{"compound": "O vacancy with added Cl near the interface of orthorhombic Hf0.5Zr0.5O2(100) on amorphous SiO2", "system": "offset 0.7 Å from interface no. 1 toward the interior of the orthorhombic Hf₀.₅Zr₀.₅O₂", "method": "TASK", "remark": "one site in one model; the same calculation in HSE06 missed its lab check", "ε(+1/0) above the valence band of orthorhombic-phase Hf₀.₅Zr₀.₅O₂ [eV]": 4.92, "ε(0/-1) above the valence band of orthorhombic-phase Hf₀.₅Zr₀.₅O₂ [eV]": 4.99}